First-principles data

| Compound | Symmetry | measured | Method | Remark | Result |
|---|---|---|---|---|---|
| As1 Ca3 Sb1 | Pmmn, orthorhombic | - | r²SCAN+rVV10 | - | energy above the hull (EAH) 6 meV atom⁻¹; cohesive energy 3.80 eV/atom; density 3.55 g/cm³; ΔE_f with SOC -1.297 eV/atom |
| vimsite (CaB2O2(OH)4) | - | density = 2.54 g/cm³ (vimsite) | r2SCAN meta-GGA | - | energy above the hull (EAH) 1 meV atom⁻¹; cohesive energy 5.21 eV/atom; density 2.55 g/cm³ |
| BaBr2·2H2O | C2/c, monoclinic | density = 3.85 g/cm³ (monoclinic) | r2SCAN meta-GGA | - | energy above the hull (EAH) 0.0 meV atom⁻¹; cohesive energy 3.76 eV/atom; density 3.83 g/cm³ |
| Ag1 S2 Y1 | P3m1, trigonal | - | r2SCAN meta-GGA | - | energy above the hull (EAH) 8 meV atom⁻¹; cohesive energy 4.78 eV/atom; density 4.64 g/cm³ |
| SmMoO4F | P21/c | - | r2SCAN meta-GGA | 4f levels left out | energy above the hull (EAH) 1 meV atom⁻¹; density 5.30 g/cm³ |
| CaRuO4 | P-1 | - | r2SCAN meta-GGA | - | energy above the hull (EAH) 14 meV atom⁻¹; cohesive energy 5.10 eV/atom; density 4.45 g/cm³ |
| ZnTaO3 | P-1 | - | r2SCAN meta-GGA | - | energy above the hull (EAH) 122 meV atom⁻¹; cohesive energy 5.98 eV/atom; density 7.14 g/cm³; ΔE_f with SOC -2.389 eV/atom |
| Er2Mn2O7 | Fd-3m | - | r²SCAN+U | 4f levels left out | energy above the hull (EAH) 0.0 meV atom⁻¹; density 7.74 g/cm³; total magnetic moment μ_tot excluding 4f electrons 6 μB per formula unit |